PW91 run on 6H-carborundum (P63mc, #186) (remark: doubtful: it includes the strain energy of another functional's geometry) finished: relative energy E_rel (reference: R3m structure) = -0.64 meV/atom